Calculated properties

the aqueous cleavage of the Si-N bond of Si(NH2)F2-NH2 (a cluster model of silicon nitride) by HF with H3O⁺ (3 further explicit waters, etchant at 1 mol/L, its parts already together, an alternative to the lowest path found, associative path) was studied in ωB97M-V/C-PCM//B3LYP-D4 (remark: this method missed its lab check; rough, as a constrained structure stands in for a saddle; ωB97M-V's Si-N barriers are far below those from measured etch rates), where its Δ‡G at 25 °C (greatest increase from the reactants or any preceding local minimum) equals 84.7 kJ/mol.
Within DLPNO-CCSD(T)/CBS//B3LYP-D4 plus ωB97M-V/SMD solvation, the aqueous cleavage of the Si-C bond of Si(OH)3-C≡CH (a cluster model of a low-k film, as made or after a plasma) by HF (plus 3 explicit H2O, etchant conc. 1 M, proceeding associatively) (remark: this method missed its lab check) is found to have a Δ‡G at 25 °C (greatest increase from the reactants or any preceding local minimum) of 91.7 kJ/mol and a log10 of the Eyring rate constant per bond (s⁻¹) at 25 °C and 1 M etchant of -3.3.
the aqueous cleavage of the Hf-O bond of Hf(OH)3-OZr(OH)3 (a cluster model of doped or mixed HfO2) by HCl (3 further explicit waters, etchant at 1 mol/L, its parts already together, a path on which the metal first binds the new group) was studied in r2SCAN-D4/SMD//B3LYP-D4 (remark: this method missed its lab check; the metal has fewer neighbors than in many solids, so may react far more easily than its film; the metal may hold too few waters; ωB97M-V's barriers on metals are below measured ones; forms with a further bridge, which can be much lower, were left out), where its Δ‡G at 25 °C (greatest increase from the reactants or any preceding local minimum) equals 70.2 kJ/mol and its log10 k (Eyring, per bond, k in s⁻¹, 25 °C, 1 M preassociated etchant) equals 0.5.
the wet-etch step in which aqueous HF2⁻ breaks the Ge-Si bond of the SiGe cluster model Ge(SiH3)F2-SiH3 (plus 3 explicit H2O, etchant conc. 1 M, proceeding associatively) was studied in ωB97M-V/C-PCM//B3LYP-D4 (remark: this method missed its lab check; B3LYP-D4 and ωB97M-V disagree, so the saddle may be misplaced; ωB97M-V's barriers for Ge and SiGe are far above those from measured etch rates), where its Δ‡G at 25 °C (greatest increase from the reactants or any preceding local minimum) equals 149.1 kJ/mol and its log10 of the Eyring rate constant per bond (s⁻¹) at 25 °C and 1 M etchant equals -13.3.
Si–N bond cleavage by HF together with H3O⁺ in the silicon nitride cluster model Si(NH2)F2-N(SiH3)2 in aqueous solution (associative route in 1 M pre-associated etchant with 3 extra explicit solvent waters, an alternative to the lowest-lying route located) was studied in ωB97M-V/C-PCM//B3LYP-D4 (remark: this method missed its lab check; ωB97M-V's Si-N barriers are far below those from measured etch rates), where its Δ‡G at 25 °C (greatest increase from the reactants or any preceding local minimum) equals 50.4 kJ/mol.
Within ωB97M-V/SMD//B3LYP-D4, the aqueous cleavage of the Sb-O bond of Sb(OH)2-OSb(OH)2 (a cluster model of the native oxide of a III-V compound of Sb) by acid hydrolysis with H3O⁺ (plus 3 explicit H2O, etchant conc. 1 M, proceeding associatively) (remark: this method missed its lab check; probably too high, as the hydronium must stay beside the bond) is found to have a Δ‡G at 25 °C (greatest increase from the reactants or any preceding local minimum) of 26.1 kJ/mol, a log10 of the Eyring rate constant per bond (s⁻¹) at 25 °C and 1 M etchant of 8.2 and a per-bond log_10(k_TST/L mol⁻¹ s⁻¹) at 25 °C in the dilute limit of 8.2.
Within ωB97M-V/C-PCM//B3LYP-D4, the aqueous cleavage of the Si-Cl bond of Si(SiH3)3-Cl (a cluster model of silicon after a halogen's etch) by OH⁻ (3 further explicit waters, etchant at 1 mol/L, direct path with no adduct) (remark: this method missed its lab check; rough, as its top isn't a saddle) is found to have a Δ‡G at 25 °C (greatest increase from the reactants or any preceding local minimum) of 42.9 kJ/mol and a log10 of the Eyring rate constant per bond (s⁻¹) at 25 °C and 1 M etchant of 5.3.
the aqueous cleavage of the Ge-O bond of Ge(OH)3-OSiH3 (a cluster model of SiGe's oxide) by H2SO4 (3 further explicit waters, etchant at 1 mol/L, its parts already together, associative path) was studied in LC-ωPBE-D3(BJ)/SMD//B3LYP-D4 (remark: this method missed its lab check), where its Δ‡G at 25 °C (greatest increase from the reactants or any preceding local minimum) equals 45.3 kJ/mol and its log10 k (Eyring, per bond, k in s⁻¹, 25 °C, 1 M preassociated etchant) equals 4.9.
the wet-etch step in which aqueous H2PO4⁻ breaks the Al-N bond of the AlN cluster model Al(OH)2(H2O)-NHAl(OH)2(H2O) (with 3 extra explicit water molecules and 1 M etchant, route where the new group first attaches to the metal) was studied in LC-ωPBE-D3(BJ)/SMD//B3LYP-D4 (remark: this method missed its lab check; the metal has fewer neighbors than in many solids, so may react far more easily than its film; the metal may hold too few waters; ωB97M-V's barriers on metals are below measured ones; forms with a further bridge, which can be much lower, were left out), where its Δ‡G at 25 °C (greatest increase from the reactants or any preceding local minimum) equals 49.4 kJ/mol and its log10 of the Eyring rate constant per bond (s⁻¹) at 25 °C and 1 M etchant equals 4.1.
Si-O bond breaking by H2O, with assistance from H3PO4, in the water-solvated Si(OH)3-OSi(OH)3 cluster model of SiO2 (3 additional explicit water molecules, 1 M etchant, associative pathway, not the lowest path found) was studied in r2SCAN-D4/SMD//B3LYP-D4 (remark: this method missed its lab check), where its Δ‡G at 25 °C (greatest increase from the reactants or any preceding local minimum) equals 89.2 kJ/mol.
the aqueous cleavage of the Hf-O bond of Hf(OH)3-OSi(OH)3 (a cluster model of a silicate of Hf) by H3PO4 (3 further explicit waters, etchant at 1 mol/L, an alternative to the lowest path found, a path on which the metal first binds the new group) was studied in r2SCAN-D4/SMD//B3LYP-D4 (remark: this method missed its lab check; the metal has fewer neighbors than in many solids, so may react far more easily than its film; the metal may hold too few waters; ωB97M-V's barriers on metals are below measured ones; forms with a further bridge, which can be much lower, were left out), where its Δ‡G at 25 °C (greatest increase from the reactants or any preceding local minimum) equals 54.5 kJ/mol.
Ga(OH)2(H2O)–AsH2 + H3O⁺(aq) (Ga–As acid hydrolysis, GaAs cluster model) (1 further explicit water, etchant at 1 mol/L, hydrolysis) was studied in ωB97M-V/C-PCM//B3LYP-D4 (remark: this method missed its lab check; the metal has fewer neighbors than in many solids, so may react far more easily than its film; the metal may hold too few waters; with so few waters the separated reactants lie too high, so the etchant seems too reactive; ωB97M-V's barriers on metals are below measured ones), where its Δ‡G at 25 °C (greatest increase from the reactants or any preceding local minimum) equals 86.7 kJ/mol and its log10 of the Eyring rate constant per bond (s⁻¹) at 25 °C and 1 M etchant equals -2.4.
Within r2SCAN-D4/SMD//B3LYP-D4, the H2F3⁻-induced splitting of the Si–N bond of the water-solvated silicon nitride cluster Si(NH2)2(OH)-NHSiH3 (3 additional explicit water molecules, 1 M etchant, associative pathway, not the lowest path found) (remark: this method missed its lab check; ωB97M-V's Si-N barriers are far below those from measured etch rates) is found to have a Δ‡G at 25 °C (greatest increase from the reactants or any preceding local minimum) of 42.4 kJ/mol.
Within LC-ωPBE-D3(BJ)/SMD//B3LYP-D4, the aqueous cleavage of the Si-H bond of Si-H at a corner of a ten-atom cage cut from silicon and capped with H, as on a (111) face (a cluster model of silicon) by HF2⁻ (plus 3 explicit H2O, etchant conc. 1 M, proceeding associatively) (remark: this method missed its lab check) is found to have a Δ‡G at 25 °C (greatest increase from the reactants or any preceding local minimum) of 135.5 kJ/mol and a log10 of the Eyring rate constant per bond (s⁻¹) at 25 °C and 1 M etchant of -10.9.
Within ωB97M-V/C-PCM//B3LYP-D4, the aqueous cleavage of the Si-O bond of Si(OH)2-O in the ring Si(OH)2O(SiH2O)3 (a cluster model of SiO2) by water (helped by H3PO4) (3 further explicit waters, etchant at 1 mol/L, an alternative to the lowest path found, associative path) (remark: this method missed its lab check) is found to have a Δ‡G at 25 °C (greatest increase from the reactants or any preceding local minimum) of 105.3 kJ/mol.
Within r2SCAN-D4/SMD//B3LYP-D4, F⁻-mediated splitting of Hf(OH)3-OHf(OH)3 (HfO2 model cluster) at its Hf–O bond under aqueous conditions (no further explicit waters, etchant at 1 mol/L, an alternative to the lowest path found, a path on which the metal first binds the new group) (remark: this method missed its lab check; the metal has fewer neighbors than in many solids, so may react far more easily than its film; the metal may hold too few waters; with so few waters the separated reactants lie too high, so the etchant seems too reactive; ωB97M-V's barriers on metals are below measured ones; forms with a further bridge, which can be much lower, were left out) is found to have a Δ‡G at 25 °C (greatest increase from the reactants or any preceding local minimum) of 104.1 kJ/mol.
Within ωB97M-V/SMD//B3LYP-D4, the aqueous cleavage of the In-O bond of In(OH)2(H2O)-OGa(OH)2(H2O) (a cluster model of an oxide of In, Ga, Zn or Sn, such as IGZO or ITO) by F⁻ (3 further explicit waters, etchant at 1 mol/L, a path on which the metal first binds the new group) (remark: this method missed its lab check; the metal has fewer neighbors than in many solids, so may react far more easily than its film; the metal may hold too few waters; ωB97M-V's barriers on metals are below measured ones; forms with a further bridge, which can be much lower, were left out) is found to have a Δ‡G at 25 °C (greatest increase from the reactants or any preceding local minimum) of 29.9 kJ/mol and a log10 of the Eyring rate constant per bond (s⁻¹) at 25 °C and 1 M etchant of 7.6.
Within LC-ωPBE-D3(BJ)/SMD//B3LYP-D4, the aqueous cleavage of the B-N bond of B(OH)2-NHB(NH2)2 (a cluster model of boron nitride) by F⁻ (3 additional explicit water molecules, 1 M etchant, associative pathway, not the lowest path found) (remark: this method missed its lab check) is found to have a Δ‡G at 25 °C (greatest increase from the reactants or any preceding local minimum) of 82.1 kJ/mol.
Within ωB97M-V/C-PCM//B3LYP-D4, the aqueous oxidation of the Si-H bond of SiH(SiH3)2-H (a cluster model of silicon) by H2O2 with F⁻ (microsolvated by 3 additional waters, 1 M etchant with its components preassociated, oxidation via a stepwise route) (remark: this method missed its lab check) is found to have a Δ‡G at 25 °C (greatest increase from the reactants or any preceding local minimum) of 127.4 kJ/mol and a log10 k (Eyring, per bond, k in s⁻¹, 25 °C, 1 M preassociated etchant) of -9.5.
Within PBE0-D3(BJ)/SMD//B3LYP-D4, the aqueous cleavage of the Hf-O bond of Hf(OH)3-OTi(OH)3 (a cluster model of doped or mixed HfO2) by OH⁻ (3 further explicit waters, etchant at 1 mol/L, hydrolysis) (remark: this method missed its lab check; the metal has fewer neighbors than in many solids, so may react far more easily than its film; the metal may hold too few waters; ωB97M-V's barriers on metals are below measured ones; forms with a further bridge, which can be much lower, were left out) is found to have a Δ‡G at 25 °C (greatest increase from the reactants or any preceding local minimum) of 64.2 kJ/mol and a log10 of the Eyring rate constant per bond (s⁻¹) at 25 °C and 1 M etchant of 1.5.
Within ωB97M-V/SMD//B3LYP-D4, the TaO(OH)2-NHTaO(OH)2 + HF2⁻ reaction in water (Ta–N cleavage, cluster model of an oxidized Ta nitride surface) (with 3 extra explicit water molecules and 1 M etchant, route where the new group first attaches to the metal) (remark: this method missed its lab check; the metal has fewer neighbors than in many solids, so may react far more easily than its film; the metal may hold too few waters; ωB97M-V's barriers on metals are below measured ones; forms with a further bridge, which can be much lower, were left out) is found to have a Δ‡G at 25 °C (greatest increase from the reactants or any preceding local minimum) of 53.3 kJ/mol and a log10 of the Eyring rate constant per bond (s⁻¹) at 25 °C and 1 M etchant of 3.4.
Within PBE0-D3(BJ)/SMD//B3LYP-D4, the oxidative attack of aqueous HO2⁻ on the Ge–Si bond of the Ge(SiH3)(OH)2–SiH3 cluster model of SiGe (explicit solvation by 3 extra waters, 1 molar etchant, oxidation in more than one elementary step) (remark: this method missed its lab check; another path, with a much lower barrier, may be taken instead; ωB97M-V's barriers for Ge and SiGe are far above those from measured etch rates) is found to have a Δ‡G at 25 °C (greatest increase from the reactants or any preceding local minimum) of 29.4 kJ/mol and a log10 of the Eyring rate constant per bond (s⁻¹) at 25 °C and 1 M etchant of 7.6.
Si–Si bond scission in Si(OH)3-SiH3 (Si cluster model) by aqueous HF in the presence of HCl (1 M pre-complexed etchant, +3 explicit H2O, associative route) was studied in LC-ωPBE-D3(BJ)/SMD//B3LYP-D4 (remark: this method missed its lab check), where its Δ‡G at 25 °C (greatest increase from the reactants or any preceding local minimum) equals 114.6 kJ/mol and its log10 k (Eyring, per bond, k in s⁻¹, 25 °C, 1 M preassociated etchant) equals -7.3.
Within ωB97M-V/SMD//B3LYP-D4, the aqueous oxidation of the Ge-H bond of Ge(GeH3)2F-H (a cluster model of germanium) by peracetic acid (3 further explicit waters, etchant at 1 mol/L, multistep oxidation) (remark: this method missed its lab check; B3LYP-D4 and ωB97M-V disagree, so the saddle may be misplaced; probably too high, as this functional overestimates saddles with a long O-O bond; ωB97M-V's barriers for Ge and SiGe are far above those from measured etch rates) is found to have a Δ‡G at 25 °C (greatest increase from the reactants or any preceding local minimum) of 124.8 kJ/mol, a log10 of the Eyring rate constant per bond (s⁻¹) at 25 °C and 1 M etchant of -9.1 and a per-bond log_10(k_TST/L mol⁻¹ s⁻¹) at 25 °C in the dilute limit of -9.1.